Calculations on the N_{O} defect (site 2 of 3) in Nb2O5 (niobium(V) oxide) (Pbam, No. 55) (1 out of 20) with r2SCAN meta-GGA yield a net spin magnetic moment per cell of 1 Bohr magnetons and a maximum spin magnetic moment on a single atom of 0.563 Bohr magnetons. Calculations on the neutral v_{O} defect (next to 2 Ti and 1 V) in HfTi2VO8 (Cmmm, No. 65) (supercell size: 24 atoms) with MS2 yield a net spin magnetic moment per cell of 4.013 Bohr magnetons and a maximum spin magnetic moment on a single atom of 1.656 Bohr magnetons. Calculations on the neutral N_{i} defect in wurtzite aluminum nitride (P6_3mc, No. 186) (supercell size: 36 atoms) with DFT (PBEsol) yield a net spin magnetic moment per cell of 1 Bohr magnetons and a maximum spin magnetic moment on a single atom of 0.381 Bohr magnetons. Calculations on the Bi_{Mo} defect in WMoTe4 (P-3m1, No. 164) (with 25% bismuth) with DFT (PBE) (remark: doubtful) yield a net spin magnetic moment per cell of 0.106 Bohr magnetons and a maximum spin magnetic moment on a single atom of 0.059 Bohr magnetons. With SCAN, we obtain for Fe substituting for Si (6-fold site) in γ-Si3N4 (Fd-3m) (16.7% Fe) a net spin magnetic moment per cell of 2 Bohr magnetons and a maximum spin magnetic moment on a single atom of 1.764 Bohr magnetons. With DFT (PBE), we obtain for the P_{C} defect in zinc blende silicon carbide (1 out of 27) (remark: doubtful) a net spin magnetic moment per cell of 0.000 Bohr magnetons and a maximum spin magnetic moment on a single atom of 0.000 Bohr magnetons. With DFT (PBE), we obtain for the Sb_{Ge} defect in Ge3Si3N8 (P-6, No. 174) (with 11.1% antimony) (remark: doubtful: the moment doesn't fit the electron count, so bands are partly filled on this k-mesh) a net spin magnetic moment per cell of 0.888 Bohr magnetons and a maximum spin magnetic moment on a single atom of 0.175 Bohr magnetons. Calculations on the Fe_{Mo} defect in 2H-molybdenum disulphide (P6_3/mmc, No. 194) (+0.75% (0001) epitaxial strain, dopant fraction 1/8) with r2SCAN+rVV10 yield a net spin magnetic moment per cell of 2 Bohr magnetons and a maximum spin magnetic moment on a single atom of 2.341 Bohr magnetons. With DFT (PBE), we obtain for the Se_{N} defect (site 6 of 6) in In2GaAl3N6 (P3m1, No. 156) (with 16.7% selenium) (remark: doubtful) a net spin magnetic moment per cell of 0.120 Bohr magnetons and a maximum spin magnetic moment on a single atom of 0.111 Bohr magnetons. Calculations on the neutral V_{Ga} defect in InGaS3 (R3c, No. 161) (supercell size: 30 atoms) with DFT (PBE) (remark: doubtful: the moment doesn't fit the electron count, so bands are partly filled on this k-mesh) yield a net spin magnetic moment per cell of 1.211 Bohr magnetons and a maximum spin magnetic moment on a single atom of 0.102 Bohr magnetons. With DFT-LDA, we obtain for the neutral Al_{P} defect (site 2 of 6) in InGa4AlP6 (P3m1, No. 156) (supercell size: 36 atoms) (remark: doubtful) a net spin magnetic moment per cell of 0.238 Bohr magnetons and a maximum spin magnetic moment on a single atom of 0.022 Bohr magnetons. Calculations on the Sb_{Te} defect in rock salt barium telluride (1 out of 16) with revPBE yield a net spin magnetic moment per cell of 1 Bohr magnetons and a maximum spin magnetic moment on a single atom of 0.546 Bohr magnetons.